| crystal | symmetry | system | theory | remark | result |
|---|---|---|---|---|---|
| tetragonal PbTiO3 | P4mm | at 2.5 GPa | WC | - | calculated bandgap energy 1.61 eV |
| NbSiC₂ | R3m, No. 160 | - | PW91 | doubtful: it includes the strain energy of another functional's geometry | E_f 0.08 eV per atom |
| alpha-titanium | P6₃/mmc, No. 194 | (0001) plane strained biaxially by +2.4%, remaining dimensions unchanged | DFT-PBEsol | - | mean nearest-neighbour distance 2.859 angstrom; minimum first-shell distance around Ti 2.859 angstrom; longest Ti bond length in the first coordination shell 2.966 angstrom |
| Si₅C₇ | Amm2, No. 38 | pressure: 0.5 GPa | rev-vdW-DF2 | - | longest C bond length in the first coordination shell 1.759 angstrom; change in cell volume -1.873 % |